Computed values

## bare Co(0001) slab, Cl atom (bonded to 3 Co of the surface) of adsorbed atomic Cl, adsorption density 1.19 nm⁻²
RPBE ΔSCF on r²SCAN+rVV10 geometries results
remark: not checked against measurements
core-level Cl 2p3/2 binding-energy shift (relative to Cl bonded to H in gaseous HCl, after adding the adsorbate-free surface's work function): -3.86 eV

## AlN(10-10) with one OH on each surface Al atom and one H on each surface N atom, Cl atom (bonded to Mo; one of 2 alike) of intact adsorbed MoO2Cl2, adsorption density 1.08 nm⁻²
PBEsol ΔSCF on r²SCAN+rVV10 geometries results
remark: not checked against measurements; the surface is metastable, as it has a lower form
core-level Cl 2p3/2 binding-energy shift (relative to Cl bonded to Mo in gaseous MoO2Cl2): -3.11 eV

## pristine surface of amorphous Al2O3, Cl atom (bonded to Si) of intact adsorbed SiH2Cl2, adsorption density 0.90 nm⁻²
HSE06 ΔSCF on r²SCAN+rVV10 geometries results
remark: not checked against measurements; one small patch, and a learned potential made the glass; at best metastable, as a reacted form is lower
core-level Cl 2p3/2 binding-energy shift (relative to Cl bonded to Si in gaseous SiH2Cl2): 0.01 eV

## bare Pt(111) slab, Cl atom (bonded to 3 Pt of the surface; one of 2 alike) of the adsorbed product of the step TiCl3* → TiCl2* + Cl* (earlier: TiCl4 dissociates at its bond to Cl), adsorption density 0.94 nm⁻²
PBEsol ΔSCF on r²SCAN+rVV10 geometries results
remark: not checked against measurements; the program warned about the relaxation's electronic state; the product may have lower forms
core-level Cl 2p3/2 binding-energy shift (relative to Cl bonded to Ti in gaseous TiCl4, after adding the adsorbate-free surface's work function): -1.73 eV

## α-cristobalite SiO2(101) with 4.9 single silanols per nm², Cl atom (bonded to Nb; Cl-Nb 2.36 Å; one of 4 alike) of intact adsorbed NbCl5, coverage 0.61 per nm²
HSE06 ΔSCF on r²SCAN+rVV10 geometries results
remark: not checked against measurements
core-level Cl 2p3/2 binding-energy shift (relative to Cl bonded to Nb in gaseous NbCl5, a mean over 5 such atoms): -1.17 eV

## amorphous Si3N4 surface bearing 4.3 F nm⁻² and 4.3 NH nm⁻², Cl atom (bonded to Al; one of 3 alike) of intact adsorbed AlCl3, adsorption density 0.86 nm⁻²
HSE06 ΔSCF on r²SCAN+rVV10 geometries results
remark: not checked against measurements; one small patch, and a learned potential made the glass; the surface is metastable, as it has a lower form
core-level Cl 2p3/2 binding-energy shift (relative to Cl bonded to Al in gaseous AlCl3): -2.74 eV

## HfO2(001) (monoclinic, fluorinated, bridging F: 7.6 nm⁻²), Cl atom (bonded to Hf of the surface) of reacted HCl (split into Cl (on Hf) and H (on O)), adsorption density 0.95 nm⁻²
r²SCAN ΔSCF on r²SCAN+rVV10 geometries results
remark: not checked against measurements; one of several forms of this termination; the surface is metastable, as it has a lower form; other products may be lower
core-level Cl 2p3/2 binding-energy shift (relative to Cl bonded to H in gaseous HCl): -3.72 eV
initial-state part of the Cl 2p3/2 shift (relative to Cl bonded to H in gaseous HCl): -1.24 eV
final-state (screening) part of the Cl 2p3/2 shift (relative to Cl bonded to H in gaseous HCl): -2.48 eV

## bare Cu(110), Cl atom (in ClH2Si; bonded to Si) of the adsorbed product of the step SiH2Cl2 → SiH2Cl* + Cl*, coverage 0.93 per nm²
r²SCAN ΔSCF on r²SCAN+rVV10 geometries results
remark: not checked against measurements; the product may have lower forms
core-level Cl 2p3/2 binding-energy shift (relative to Cl bonded to Si in gaseous SiH2Cl2, after adding the adsorbate-free surface's work function): -2.99 eV
initial-state part of the Cl 2p3/2 shift (relative to Cl bonded to Si in gaseous SiH2Cl2, after adding the adsorbate-free surface's work function): -0.24 eV
final-state (screening) part of the Cl 2p3/2 shift (relative to Cl bonded to Si in gaseous SiH2Cl2, after adding the adsorbate-free surface's work function): -2.75 eV

## O-covered Mo(110) (0.50 ML, threefold sites, 2×1), Cl atom (bonded to W; Cl-W 2.29 Å) of intact adsorbed WCl5, adsorption density 0.89 nm⁻²
RPBE ΔSCF on r²SCAN+rVV10 geometries results
remark: not checked against measurements; partly dissociated, with a bond stretched by over 18%; at best metastable, as a reacted form is lower; may include a change of magnetic state
core-level Cl 2p3/2 binding-energy shift (relative to Cl bonded to H in gaseous HCl, after adding the adsorbate-free surface's work function): -4.48 eV

## clean monoclinic ZrO2(-111) slab, Cl atom (bonded to Cl, and to Zr of the surface) of intact adsorbed Cl2, adsorption density 0.75 nm⁻²
HSE06 ΔSCF on r²SCAN+rVV10 geometries results
remark: not checked against measurements; at best metastable, as a reacted form is lower; less sure, as electrons probably drifted into a level that the hole pulls down
core-level Cl 2p3/2 binding-energy shift (relative to Cl bonded to Cl in gaseous Cl2): -1.42 eV